Computed values

Si, pair made of a Zn substitutional and a Zn substitutional, charge 0, spin 1, about D3d symmetry, nucleus: Si with 4 Si at 2.36 Å, 3.83 Å from the atom with the most spin, mean of 6 alike | PBEsol on HSE06 geometries (remark: the ground state is unsure; probably depends on the cell's size) | net spin on the atom (in its Voronoi cell): 0.014 electrons
4H-SiC [P63mc], vacancy of C, 4H polytype, charge +1, spin 1/2, on the quasi-cubic site of C, about Cs symmetry, nucleus: Si with 3 C at 1.85 to 1.90 Å, with the most spin | PBEsol on HSE06 geometries | net spin on the atom (in its Voronoi cell): 0.173 electrons
m-HfO2, pair made of an interstitial H atom and an interstitial H atom, charge -1, spin 1/2, about Ci symmetry, nucleus: Hf with 7 O at 2.05 to 2.25 Å, 4.62 Å from the atom with the most spin, mean of 2 alike | DD-PBE0 on HSE06 geometries (remark: this charge is never the stable one) | net spin on the atom (in its Voronoi cell): 0.006 electrons